Simulation summary

With r2SCAN+rVV10, we obtain for FE Hf₀.₅Zr₀.₅O₂(001) (Pca2_1) between Si-terminated CoSi₂(001) plates with no voltage across them (8 cation planes thick, ordered alloy, fluorite-type CoSi2 strained to fit the film, abrupt single-domain model, polarization counted from cubic fluorite, with 1 O removed for each outermost cation at its top interface, polarized toward the top interface) (remark: not checked against measurements) a mean out-of-plane polar cation-anion offset in the bulk of 0.29 Å.